DFT results

[r²SCAN] tetragonal La₂ReO₅ (space group I4/m): K0 = 145 GPa
[r²SCAN+rVV10] monoclinic C₈H₁₄Br₂N₂O₂ (space group P2₁/c): mean Bader atomic volume of carbon = 7.8 Å3, mean Bader atomic volume of hydrogen = 5.7 Å3, mean Bader atomic volume of oxygen = 16.4 Å3, mean Bader atomic volume of nitrogen = 14.1 Å3, mean Bader atomic volume of bromine = 36.0 Å3
[r²SCAN] orthorhombic AgScSnS₃ (space group Pnma): hull distance = 71 meV atom⁻¹, crystal binding energy relative to isolated atoms = 4.22 eV atom⁻¹, density ρ = 4.51 g/cm3, formation energy with SOC = -1.047 eV atom⁻¹
[r²SCAN] tetragonal Sr₂Ru₅Ga₉ (space group I4/mmm): volume-normalised absorption cross-section of a small spherical particle in water over 400–700 nm = 14 μm²/μm³, volume-normalised absorption cross-section of a small spherical particle in water over 700–1350 nm = 4.2 μm²/μm³
[r²SCAN+rVV10] C6H6MnN4S2 (space group P21/c): maximum spin moment within an atomic sphere = 4.06 μB, energy of the lowest competing magnetic order relative to the lowest altermagnetic order = -9.2 meV per magnetic atom
[r²SCAN] Ba2Zn2(PO4)2(TeO3) (space group P21/c): bulk modulus divided by modulus of rigidity = 2.06, vl = 4.29 km s⁻¹, speed of sound (transverse waves) = 2.33 km s⁻¹, Debye sound velocity vD = 2.60 km s⁻¹, θ_Debye = 315 K, minimum lattice contribution to the thermal conductivity = 0.82 W/(m K)
[r²SCAN] tetragonal Pt₅Ag₂Zn (space group I4/mmm): Pt 5d contribution to N(EF) in states per eV per Pt atom = 1.04, Ag 4d contribution to N(EF) in states per eV per Ag atom = 0.12, Zn 3d contribution to N(EF) in states per eV per Zn atom = 0.011
[r²SCAN shifted to the HSE06 gap] trigonal Rb₃KRu₂O₈ (space group P-3m1): refractive index n (λ → ∞) = 1.84, ε_inf = 3.38, refractive index n (λ = 589 nm) = 1.91, Δn (long-wavelength limit) = 0.067, Δn(589 nm) = 0.069, direct absorption onset at α = 1 μm⁻¹ = 2.68 eV
[r²SCAN] La2TiPt4Ge3 (space group P-4m2): principal EFG component Vzz at the La site = 6.14 ×10²¹ V/m², quadrupole asymmetry parameter for lanthanum = 0.23, magnitude of the La quadrupole coupling constant = 30.6 MHz, highest pure quadrupole resonance frequency of lanthanum = 6.52 MHz, principal EFG component Vzz at the Ti site = 0.96 ×10²¹ V/m², quadrupole asymmetry parameter for titanium = 0.00
[r²SCAN+rVV10] triclinic CrH₁₆C₈O₂Br₂ (space group P-1): magnitude of the O quadrupole coupling constant = 12.4 MHz, highest pure quadrupole resonance frequency of oxygen = 3.45 MHz, principal EFG component Vzz at the Br site = 13.0 ×10²¹ V/m², quadrupole asymmetry parameter for bromine = 0.77, magnitude of the Br quadrupole coupling constant = 96.7 MHz, highest pure quadrupole resonance frequency of bromine = 53.0 MHz
[HSE] Y6Ge2Te3S (space group C2/m): calculated SOC-corrected band gap = 0.00 eV
[r²SCAN+U] monoclinic CoRuO₄ (space group P2₁/c): shear modulus G = 99.2 GPa, Young's modulus = 258 GPa, Poisson ratio = 0.30, density ρ = 6.04 g/cm3, K = 211 GPa, Ranganathan–Ostoja-Starzewski anisotropy index = 1.6
[r²SCAN shifted to the HSE06 gap] orthorhombic TlCdHfF₇ (space group Cmcm): refractive index n (λ → ∞) = 1.62, ε_inf = 2.61, refractive index n (λ = 589 nm) = 1.63, Δn (long-wavelength limit) = 0.008, Δn(589 nm) = 0.010, Abbe number (νd) = 51
[r²SCAN] orthorhombic LiSr₂TaN₃F (space group Pbca): E(VB) − E(VB−1) = 0.00 eV
[r²SCAN+rVV10] monoclinic AgInGa₄Te₈ (space group C2): effective mass of holes at 4° to the bc-plane normal = 0.35 m_0, mh* along b = 0.70 m_0, hole effective mass at 4° from the c axis = 1.4 m_0
[r²SCAN] monoclinic Hf₂ZrPd₄As₄ (space group Pm): formation energy = -0.88 eV atom⁻¹
[r²SCAN] rhombohedral Ba₂Pd₆GaSb (space group R-3m): DOS at the Fermi level = 0.16 per eV per atom
[r²SCAN+rVV10] triclinic C₂₂H₂₄Cd₂N₆O₁₄ (space group P-1): me* = 8.30 m_0
[r²SCAN+rVV10 shifted to the HSE06 gap] monoclinic potassium selenocyanate (space group P2₁/c): refractive index n (λ → ∞) = 1.80, ε_inf = 3.26, refractive index n (λ = 589 nm) = 1.85, Δn (long-wavelength limit) = 0.315, Δn(589 nm) = 0.354, Abbe number (νd) = 23
[r²SCAN+U] monoclinic Y₃Fe₄CmO₁₂ (space group Pm): number of 4d electrons per yttrium atom in filled states = 1.2, occupied Y 4d band centre relative to the VBM = -3.23 eV, number of 3d electrons per iron atom in filled states = 5.7, occupied Fe 3d band centre relative to the VBM = -5.63 eV, Cm 6d orbital occupancy per atom = 1.2, mean energy of filled Cm 6d states referenced to the top of the valence band = -3.33 eV
[r²SCAN+SOC] Ba6TeSe5 (space group C2/m): valence-band spin-orbit splitting ΔSO = 0.52 eV, VB spin splitting = 0.00 meV, k-linear spin-splitting coefficient of the valence band = 0.00 eV Å, spin splitting of the conduction band = 0.00 meV, CB spin-splitting coefficient α = 0.00 eV Å
[r²SCAN+rVV10] orthorhombic NpBr₂Cl₃ (space group Imm2): total magnetic moment per atom = 0.00 μB per atom
[r²SCAN] monoclinic BaAl₂P₂ (space group P2₁/m): bulk modulus divided by modulus of rigidity = 1.58, vl = 5.38 km s⁻¹, speed of sound (transverse waves) = 3.15 km s⁻¹, Debye sound velocity vD = 3.49 km s⁻¹, θ_Debye = 359 K, minimum lattice contribution to the thermal conductivity = 0.78 W/(m K)
[r²SCAN+rVV10] triclinic C₁₀H₆Cl₂N₂S₂ (space group P-1): effective mass of holes at 2° to the b-axis = 3.2 m_0, effective mass of holes at 22° to the a-axis = 25 m_0, valence-band hole effective mass at an angle of 19° to the reciprocal axis c* = 40 m_0